Calculated properties

amorphous SiO₂ film surface with an areal OH density of 4.1/nm², reaction [C4H12NSi]* + Mo(C6H6)2 → [C4H12NSi]Mo(C6H6)* + C6H6 at a full inhibitor layer of bis(dimethylamino)dimethylsilane (bound by SiMe2(NMe2)2 + H* → SiC4H12N* + C2H7N; 2.1 per nm²), 1.45 nm² slab cell, gas phase at 10 Pa; transition-state theory on ωB97M-V//r²SCAN+rVV10 (remark: not checked against measurements; a structure isn't fully relaxed; from a constrained structure, not a true saddle; one patch of a glass that a learned potential made; the slab has a lower form; with estimated vibrations); lg(r_net / s⁻¹) per site, competing pathways excluded, T = 150 °C -18.8; lg(r_net / s⁻¹) per site, competing pathways excluded, T = 250 °C -14.6; lg(r_net / s⁻¹) per site, competing pathways excluded, T = 350 °C -11.8
amorphous Ta₂O₅ film surface with an areal OH density of 4.7/nm², reaction O-H* + MoCl5 → O-MoCl4* + HCl at a full inhibitor layer of (dimethylamino)trimethylsilane (bound by SiMe3(NMe2) + H* → SiC3H9* + C2H7N; 3.9 per nm²), less one molecule per cell,, 1.27 nm² slab cell, gas phase at 10 Pa; transition-state theory on rev-vdW-DF2//r²SCAN+rVV10 (remark: not checked against measurements; a product has no bond to the surface, and might desorb; a surface atom is drawn up, over an unknown barrier; from a constrained structure, not a true saddle; one patch of a glass that a learned potential made; the slab has a lower form; the true top may be higher; with estimated vibrations); lg(r_net / s⁻¹) per site, competing pathways excluded, T = 250 °C -10.6; lg(r_net / s⁻¹) per site, competing pathways excluded, T = 400 °C -8.4; lg(r_net / s⁻¹) per site, competing pathways excluded, T = 550 °C -6.9
NH₂/NH-terminated amorphous Si₃N₄ (4.3 NH₂/nm², 4.3 NH/nm²), reaction N-H* + Hf(NMe2)4 → N-Hf(NMe2)3* + HNMe2 (Hf(NMe2)4 = tetrakis(dimethylamido)hafnium) at a full inhibitor layer of 1,2,4-triazole (bound by triazole + NH2* → C2H2N3* + NH3; 3.4 per nm²), 1.16 nm² slab cell, gas phase at 10 Pa; transition-state theory on rev-vdW-DF2//r²SCAN+rVV10 (remark: not checked against measurements; its edge-sharing tetrahedra may be unusually reactive; no saddle was found; one patch of a glass that a learned potential made; the products lie above the transition state; the slab has a lower form; with estimated vibrations); lg(r_net / s⁻¹) per site, competing pathways excluded, T = 150 °C -13.1; lg(r_net / s⁻¹) per site, competing pathways excluded, T = 250 °C -11.8; lg(r_net / s⁻¹) per site, competing pathways excluded, T = 350 °C -10.9
Ru (0001), bare, reaction RuCpEt(CO)2 → Ru(C5H5)Et(CO)* + CO* (RuCpEt(CO)2 = dicarbonyl(cyclopentadienyl)(ethyl)ruthenium) at a full inhibitor layer of butanethiol (bound by BuSH → C4H9S* + ½ H2; 5.7 per nm²), 1.57 nm² slab cell, gas phase at 10 Pa; transition-state theory on optB88-vdW//r²SCAN+rVV10 (remark: not checked against measurements; a structure isn't fully relaxed; a surface atom is drawn up, over an unknown barrier; from a constrained structure, not a true saddle; the final products' energy is unknown; the inhibitors move aside, over an unknown barrier; with estimated vibrations); lg(r_net / s⁻¹) per site, competing pathways excluded, T = 150 °C -59.3; lg(r_net / s⁻¹) per site, competing pathways excluded, T = 250 °C -48.5; lg(r_net / s⁻¹) per site, competing pathways excluded, T = 350 °C -41.2
bare TiN(100), reaction [C2H3O2]* + Mo(cht)(CO)3 → [C2H3O2]Mo(cht)(CO)2* + CO (Mo(cht)(CO)3 = tricarbonyl(cycloheptatriene)molybdenum) at a full inhibitor layer of acetic acid (bound by AcOH → C2H3O2* + ½ H2; 5.6 per nm²), 1.78 nm² cell, gas at 10 Pa; transition-state theory on rev-vdW-DF2//r²SCAN+rVV10 (remark: not checked against measurements; from a constrained structure, not a true saddle; the final products' energy is unknown; with estimated vibrations); lg(r_net / s⁻¹) per site, competing pathways excluded, T = 150 °C -53.6; lg(r_net / s⁻¹) per site, competing pathways excluded, T = 250 °C -44.0; lg(r_net / s⁻¹) per site, competing pathways excluded, T = 350 °C -37.4
amorphous Al₂O₃ film surface with an areal OH density of 7.2/nm², reaction O-H* + HfCp2Cl2 → O-Hf(C5H5)Cl2* + CpH (HfCp2Cl2 = dichlorobis(cyclopentadienyl)hafnium), 1.11 nm² slab cell, gas phase at 10 Pa; transition-state theory on optB88-vdW//r²SCAN+rVV10 (remark: r2SCAN+rVV10 missed its lab check on sticking probabilities; one patch of a glass that a learned potential made; the slab has a lower form; with estimated vibrations); lg(r_net / s⁻¹) per site, competing pathways excluded, T = 150 °C 3.4; lg(r_net / s⁻¹) per site, competing pathways excluded, T = 250 °C 3.7; lg(r_net / s⁻¹) per site, competing pathways excluded, T = 350 °C 3.0; lg(r_net / s⁻¹) per site, competing pathways excluded, T = 450 °C 2.3
amorphous TiO₂ film surface with an areal OH density of 4.1/nm², reaction [C5H13O2Si]* + Ru(tmm)(CO)3 → [C5H13O2Si]Ru(tmm)(CO)2* + CO (Ru(tmm)(CO)3 = tricarbonyl(trimethylenemethane)ruthenium) at a full inhibitor layer of trimethoxy(propyl)silane (bound by Si(nPr)(OMe)3 + H* → SiC5H13O2* + CH4O; 2.0 per nm²), less one molecule per cell,, 1.46 nm² slab cell, gas phase at 10 Pa; transition-state theory on optB88-vdW//r²SCAN+rVV10 (remark: not checked against measurements; one patch of a glass that a learned potential made; with estimated vibrations); lg(r_net / s⁻¹) per site, competing pathways excluded, T = 150 °C -14.7; lg(r_net / s⁻¹) per site, competing pathways excluded, T = 250 °C -12.1; lg(r_net / s⁻¹) per site, competing pathways excluded, T = 350 °C -10.3
W (110), bare, reaction [C6H5N3]* + Mo(CO)6 → [C6H5N3]Mo(CO)5* + CO at a full inhibitor layer of benzotriazole (bound by benzotriazole → C6H5N3*; 2.0 per nm²), 1.48 nm² slab cell, gas phase at 10 Pa; transition-state theory on r²SCAN+rVV10 (remark: not checked against measurements; with estimated vibrations); lg(r_net / s⁻¹) per site, competing pathways excluded, T = 150 °C -10.4; lg(r_net / s⁻¹) per site, competing pathways excluded, T = 250 °C -8.9; lg(r_net / s⁻¹) per site, competing pathways excluded, T = 350 °C -7.9